DFT results

Compound & System & Functional & Remark & Result \\
\hline
dissociation of Ta(NH)I2* into TaNI2* and H* on N-terminated ε-TaN(10-11) & - & harmonic transition-state theory on RPBE//rev-vdW-DF2 & - & log10 of the forward rate constant in s⁻¹ at 200 °C 3.1; log10 of the forward rate constant in s⁻¹ at 300 °C 4.8; log10 of the forward rate constant in s⁻¹ at 400 °C 6.0; log10 of the reverse reaction rate per site in s⁻¹ at unit coverages and 300 °C -1.0 \\
decomposition of adsorbed CF3C(O)CC(CF3)O to adsorbed CC(CF3)O and adsorbed CF3CO on the Ru(0001) surface & - & harmonic transition-state theory on rev-vdW-DF2 & this method missed its lab check on barriers & log10 of the forward rate constant in s⁻¹ at 200 °C 6.1; log10 of the forward rate constant in s⁻¹ at 300 °C 7.3; log10 of the forward rate constant in s⁻¹ at 400 °C 8.1; log10 of the reverse reaction rate per site in s⁻¹ at unit coverages and 300 °C 5.2 \\
dissociation of adsorbed SiI2CH2CHCH2 into adsorbed SiICH2CHCH2 and an adsorbed I atom on Si-terminated PtSi(011) (axes b < a < c) & - & harmonic transition-state theory on rev-vdW-DF2 & this method missed its lab check on barriers & log10 of the forward rate constant in s⁻¹ at 200 °C 10.9; log10 of the forward rate constant in s⁻¹ at 300 °C 11.2; log10 of the forward rate constant in s⁻¹ at 400 °C 11.4; log10 of the reverse reaction rate per site in s⁻¹ at unit coverages and 300 °C 8.0 \\
the reaction cyclo[C(CH2CH3)(O)CHCHCHCH]* → (EtCp)* + O* on Co(0001) & - & harmonic transition-state theory on RPBE//rev-vdW-DF2 & - & log10 of the forward rate constant in s⁻¹ at 200 °C 9.2; log10 of the forward rate constant in s⁻¹ at 300 °C 9.9; log10 of the forward rate constant in s⁻¹ at 400 °C 10.4; log10 of the reverse reaction rate per site in s⁻¹ at unit coverages and 300 °C -0.2 \\
step in which adsorbed WCl5 and adsorbed SiH3 react to give adsorbed WCl4 and adsorbed SiH3Cl on Si-terminated tetragonal WSi2(112) & - & harmonic transition-state theory on RPBE//rev-vdW-DF2 & the saddle is mainly another motion than the bond's breaking; a reactant or product has no intact minimum; further bonds break past the saddle & log10(kf/s⁻¹) at 200 °C, per site at unit coverages 4.2; log10(kf/s⁻¹) at 300 °C, per site at unit coverages 5.4; log10(kf/s⁻¹) at 400 °C, per site at unit coverages 6.2 \\
reaction TiNI* + H* → TiN* + HI* on N/Ti-terminated TiN(100) & - & harmonic transition-state theory on rev-vdW-DF2 & this method missed its lab check on barriers; no saddle, and the path may rise further & log10(kf/s⁻¹) at 200 °C, per site at unit coverages -9.8; log10(kf/s⁻¹) at 300 °C, per site at unit coverages -5.6; log10(kf/s⁻¹) at 400 °C, per site at unit coverages -2.6; log10 of the reverse reaction rate per site in s⁻¹ at unit coverages and 300 °C 13.1 \\
SiClCH3* dissociation to CH3* + SiCl* on NiSi2(111)-Si & - & harmonic transition-state theory on optB88-vdW//rev-vdW-DF2 & the same calculation in rev-vdW-DF2 missed its lab check on barriers & log10 of the forward rate constant in s⁻¹ at 200 °C -1.8; log10 of the forward rate constant in s⁻¹ at 300 °C 0.7; log10 of the forward rate constant in s⁻¹ at 400 °C 2.4; log10 of the reverse reaction rate per site in s⁻¹ at unit coverages and 300 °C -0.7 \\
the reaction (MeCp)* + O* → cyclo[C(CH2)CHCHCHCH]* + OH* on Ir(211) & - & harmonic transition-state theory on rev-vdW-DF2 & this method missed its lab check on barriers & log10(kf/s⁻¹) at 200 °C, per site at unit coverages -0.9; log10(kf/s⁻¹) at 300 °C, per site at unit coverages 1.4; log10(kf/s⁻¹) at 400 °C, per site at unit coverages 3.1; log10 of the reverse reaction rate per site in s⁻¹ at unit coverages and 300 °C -0.3 \\
the reaction Al(CH3)3* → Al(CH3)2* + CH3* on Al/Ni-terminated NiAl(110) precovered with 22.4 Ni per nm² & 0.94 nm² cell & harmonic transition-state theory on RPBE//rev-vdW-DF2 & the surface itself rearranges; the program warned about an electronic state; the layer rearranges into a higher form than its reference, and a lower one may exist; an adsorbed state may be short-lived; may be too fast, as any rise to the separated fragments isn't counted & log10 of the forward rate constant in s⁻¹ at 200 °C 4.8; log10 of the forward rate constant in s⁻¹ at 300 °C 6.2; log10 of the forward rate constant in s⁻¹ at 400 °C 7.2 \\
dissociation of adsorbed CH3NCH2 into adsorbed CH3NCH and H on W(110) & - & harmonic transition-state theory on r2SCAN+rVV10//rev-vdW-DF2 & the same calculation in rev-vdW-DF2 missed its lab check on barriers & log10 of the forward rate constant in s⁻¹ at 200 °C 11.1; log10 of the forward rate constant in s⁻¹ at 300 °C 11.5; log10 of the forward rate constant in s⁻¹ at 400 °C 11.8; log10 of the reverse reaction rate per site in s⁻¹ at unit coverages and 300 °C 2.6; reactive sticking coefficient at 300 °C (log10) 0.0 \\
the reaction SiH2I2* → SiHI2* + H* on Si-terminated tetragonal MoSi2(112) precovered with 16.9 Si per nm² & 1.24 nm² cell & harmonic transition-state theory on rev-vdW-DF2 & this method missed its lab check on clean surfaces' barriers; the surface itself rearranges; the layer rearranges into a lower form than its reference; the layer has a lower arrangement that the search missed; counts from the reactant's rearranged layer; a lower path, on which other bonds change too, may exist & log10 of the forward rate constant in s⁻¹ at 200 °C 10.4; log10 of the forward rate constant in s⁻¹ at 300 °C 10.8; log10 of the forward rate constant in s⁻¹ at 400 °C 11.1; log10 of the reverse reaction rate per site in s⁻¹ at unit coverages and 300 °C -1.0 \\
dissociation of adsorbed HCOOH into adsorbed CHOH and O on Ni(111) & - & harmonic transition-state theory on RPBE//rev-vdW-DF2 & - & log10 of the forward rate constant in s⁻¹ at 200 °C -2.8; log10 of the forward rate constant in s⁻¹ at 300 °C -0.2; log10 of the forward rate constant in s⁻¹ at 400 °C 1.6; log10 of the reverse reaction rate per site in s⁻¹ at unit coverages and 300 °C 4.1; reactive sticking coefficient at 300 °C (log10) -16.4 \\
splitting of chemisorbed CHNH into adsorbed HCN and a hydrogen adatom on Si-terminated C54-type TiSi2(111) & - & harmonic transition-state theory on RPBE//rev-vdW-DF2 & - & log10 of the forward rate constant in s⁻¹ at 200 °C 2.2; log10 of the forward rate constant in s⁻¹ at 300 °C 4.1; log10 of the forward rate constant in s⁻¹ at 400 °C 5.5; log10 of the reverse reaction rate per site in s⁻¹ at unit coverages and 300 °C 7.7 \\
loss of the acac ligand from Al(acac)Cl2* yielding AlCl2* + acac* on the Al/Rh termination of RhAl(110) & acac: acetylacetonate & harmonic transition-state theory on r2SCAN+rVV10//rev-vdW-DF2 & the same calculation in rev-vdW-DF2 missed its lab check on barriers; DFT didn't follow the whole path & log10 of the forward rate constant in s⁻¹ at 200 °C -0.4; log10 of the forward rate constant in s⁻¹ at 300 °C 2.5; log10 of the forward rate constant in s⁻¹ at 400 °C 4.5; log10 of the reverse reaction rate per site in s⁻¹ at unit coverages and 300 °C 8.3; reactive sticking coefficient at 300 °C (log10) -1.0 \\
the reaction CHC* → C2* + H* on Si-terminated TiSi(210) (axes b < c < a) & - & harmonic transition-state theory on RPBE//rev-vdW-DF2 & - & log10 of the forward rate constant in s⁻¹ at 200 °C 1.5; log10 of the forward rate constant in s⁻¹ at 300 °C 3.5; log10 of the forward rate constant in s⁻¹ at 400 °C 5.0; log10 of the reverse reaction rate per site in s⁻¹ at unit coverages and 300 °C 7.7 \\
reaction iPr-amd* → CH3CH(CH3)NC(CH2)NCH(CH3)CH3* + H* on Si-terminated CoSi2(111) & iPr-amd: N,N'-diisopropylacetamidinate & harmonic transition-state theory on optB88-vdW//rev-vdW-DF2 & the same calculation in rev-vdW-DF2 missed its lab check on barriers & log10 of the forward rate constant in s⁻¹ at 200 °C 6.1; log10 of the forward rate constant in s⁻¹ at 300 °C 7.3; log10 of the forward rate constant in s⁻¹ at 400 °C 8.1; log10 of the reverse reaction rate per site in s⁻¹ at unit coverages and 300 °C 7.8 \\
dissociation of cyclic CH(SiI2)CHCHCHCH* into (Cp)* + SiI2* on Co/Si-terminated CoSi(100) & - & harmonic transition-state theory on optB88-vdW//rev-vdW-DF2 & the same calculation in rev-vdW-DF2 missed its lab check on barriers; a bond is so stretched that an adsorbate may be little more than its pieces; the barrier may be far too high, as the path may not begin at the reactant's lowest pose & log10 of the forward rate constant in s⁻¹ at 200 °C 5.2; log10 of the forward rate constant in s⁻¹ at 300 °C 6.7; log10 of the forward rate constant in s⁻¹ at 400 °C 7.8 \\
the reaction AlH(Me-amd)* → AlH* + Me-amd* on Al/Sc-terminated Al3Sc(111) & Me-amd: N,N'-dimethylacetamidinate & harmonic transition-state theory on RPBE//rev-vdW-DF2 & DFT didn't follow the whole path & log10 of the forward rate constant in s⁻¹ at 200 °C 0.6; log10 of the forward rate constant in s⁻¹ at 300 °C 2.4; log10 of the forward rate constant in s⁻¹ at 400 °C 3.7; log10 of the reverse reaction rate per site in s⁻¹ at unit coverages and 300 °C 12.7 \\
CH3CH(CH2)NCHCHNCH(CH3)CH3* → CH3CH(CH3)NCHCHNC(CH2)CH3* + H* step on the Ni-terminated δ-Ni2Si(100) slab (axes b < a < c) & - & harmonic transition-state theory on RPBE//rev-vdW-DF2 & - & log10 of the forward rate constant in s⁻¹ at 200 °C 2.4; log10 of the forward rate constant in s⁻¹ at 300 °C 4.1; log10 of the forward rate constant in s⁻¹ at 400 °C 5.4; log10 of the reverse reaction rate per site in s⁻¹ at unit coverages and 300 °C 3.5 \\
reaction ring-C6* → chain-C6* on Si-terminated MnP-type RhSi(011) (axes b < a < c) & chain-C6: a chain of bare carbon atoms, ring-C6: a ring of bare carbon atoms & harmonic transition-state theory on optB88-vdW//rev-vdW-DF2 & the same calculation in rev-vdW-DF2 missed its lab check on barriers & log10 of the forward rate constant in s⁻¹ at 200 °C 6.9; log10 of the forward rate constant in s⁻¹ at 300 °C 8.1; log10 of the forward rate constant in s⁻¹ at 400 °C 8.9; log10 kb(300 °C) in s⁻¹, backward reaction -0.1 \\
HCO* → CO* + H* on Al/Co-terminated CoAl(110) & - & harmonic transition-state theory on rev-vdW-DF2 & this method missed its lab check on barriers; the saddle is mainly another motion than the bond's breaking & log10 of the forward rate constant in s⁻¹ at 200 °C 7.3; log10 of the forward rate constant in s⁻¹ at 300 °C 8.4; log10 of the forward rate constant in s⁻¹ at 400 °C 9.1; log10 of the reverse reaction rate per site in s⁻¹ at unit coverages and 300 °C -3.6 \\
reaction SiH3I* → SiH2I* + H* on Si-terminated ZrSi2(021) (axes c < a < b) & - & harmonic transition-state theory on rev-vdW-DF2 & this method missed its lab check on barriers & log10 of the forward rate constant in s⁻¹ at 200 °C 11.3; log10 of the forward rate constant in s⁻¹ at 300 °C 11.6; log10 of the forward rate constant in s⁻¹ at 400 °C 11.8; log10 of the reverse reaction rate per site in s⁻¹ at unit coverages and 300 °C 0.9; reactive sticking coefficient at 300 °C (log10) -0.3 \\
the reaction AlH2* → AlH* + H* on Cu(111) & - & harmonic transition-state theory on RPBE//rev-vdW-DF2 & - & log10 of the forward rate constant in s⁻¹ at 200 °C 12.8; log10 of the forward rate constant in s⁻¹ at 300 °C 12.8; log10 of the forward rate constant in s⁻¹ at 400 °C 12.9; log10 of the reverse reaction rate per site in s⁻¹ at unit coverages and 300 °C 11.3 \\
Ta(CH3)Cl* → Ta(CH3)* + Cl* on the Al-terminated Al3Ta(110) surface & - & harmonic transition-state theory on RPBE//rev-vdW-DF2 & - & log10 of the forward rate constant in s⁻¹ at 200 °C 4.4; log10 of the forward rate constant in s⁻¹ at 300 °C 5.8; log10 of the forward rate constant in s⁻¹ at 400 °C 6.8; log10 of the reverse reaction rate per site in s⁻¹ at unit coverages and 300 °C 11.4 \\
the reaction AlH3I* → AlH3* + I* on Al-terminated γ-TiAl(110) & - & harmonic transition-state theory on RPBE//rev-vdW-DF2 & a bond is so stretched that an adsorbate may be little more than its pieces & log10 of the forward rate constant in s⁻¹ at 200 °C 6.5; log10 of the forward rate constant in s⁻¹ at 300 °C 7.7; log10 of the forward rate constant in s⁻¹ at 400 °C 8.4 \\
reaction Mo((CH3)3CN)2Cl2* + H* → Mo((CH3)3CN)2Cl* + HCl* on Mo(110) & - & harmonic transition-state theory on rev-vdW-DF2 & this method missed its lab check on barriers; probably too high; only an estimate, as no saddle converged & log10(kf/s⁻¹) at 200 °C, per site at unit coverages -10.0; log10(kf/s⁻¹) at 300 °C, per site at unit coverages -5.8; log10(kf/s⁻¹) at 400 °C, per site at unit coverages -2.8; log10 of the reverse reaction rate per site in s⁻¹ at unit coverages and 300 °C 12.7 \\
H2O* → OH* + H* on the Si-terminated Mo3Si(110) surface & - & harmonic transition-state theory on optB88-vdW//rev-vdW-DF2 & the same calculation in rev-vdW-DF2 missed its lab check on barriers & log10 of the forward rate constant in s⁻¹ at 200 °C 4.3; log10 of the forward rate constant in s⁻¹ at 300 °C 5.7; log10 of the forward rate constant in s⁻¹ at 400 °C 6.8; log10 of the reverse reaction rate per site in s⁻¹ at unit coverages and 300 °C 2.5; reactive sticking coefficient at 300 °C (log10) -5.0 \\
surface reaction CH3CC_ads → CH3_ads + C2_ads on RuAl(100), Al termination & - & harmonic transition-state theory on RPBE//rev-vdW-DF2 & - & log10 of the forward rate constant in s⁻¹ at 200 °C -0.3; log10 of the forward rate constant in s⁻¹ at 300 °C 2.0; log10 of the forward rate constant in s⁻¹ at 400 °C 3.7; log10 of the reverse reaction rate per site in s⁻¹ at unit coverages and 300 °C 2.9 \\
NbI2* → NbI* + I* on the Si-terminated NbSi2(10-12) surface & - & harmonic transition-state theory on r2SCAN+rVV10//rev-vdW-DF2 & the same calculation in rev-vdW-DF2 missed its lab check on barriers; the surface itself rearranges & log10 of the forward rate constant in s⁻¹ at 200 °C 9.2; log10 of the forward rate constant in s⁻¹ at 300 °C 9.8; log10 of the forward rate constant in s⁻¹ at 400 °C 10.2 \\
the reaction Rh(C2H5)Cl2* → Rh(C2H4)Cl2* + H* on Rh(111) & - & harmonic transition-state theory on RPBE//rev-vdW-DF2 & - & log10 of the forward rate constant in s⁻¹ at 200 °C 5.9; log10 of the forward rate constant in s⁻¹ at 300 °C 7.1; log10 of the forward rate constant in s⁻¹ at 400 °C 8.0; log10 of the reverse reaction rate per site in s⁻¹ at unit coverages and 300 °C 3.4 \\
the reaction AlFI2* → AlFI* + I* on Al/Ir-terminated IrAl(110) & - & harmonic transition-state theory on optB88-vdW//rev-vdW-DF2 & the same calculation in rev-vdW-DF2 missed its lab check on barriers & log10 of the forward rate constant in s⁻¹ at 200 °C 11.9; log10 of the forward rate constant in s⁻¹ at 300 °C 12.0; log10 of the forward rate constant in s⁻¹ at 400 °C 12.0; log10 of the reverse reaction rate per site in s⁻¹ at unit coverages and 300 °C 12.1; reactive sticking coefficient at 300 °C (log10) 0.0 \\
CHCHCCH* → C2H2* + CHC* step on the Si-terminated IrSi(011) surface, indexed with b < a < c & - & harmonic transition-state theory on optB88-vdW//rev-vdW-DF2 & the same calculation in rev-vdW-DF2 missed its lab check on barriers & log10 of the forward rate constant in s⁻¹ at 200 °C -11.0; log10 of the forward rate constant in s⁻¹ at 300 °C -6.7; log10 of the forward rate constant in s⁻¹ at 400 °C -3.6; log10 of the reverse reaction rate per site in s⁻¹ at unit coverages and 300 °C 2.0 \\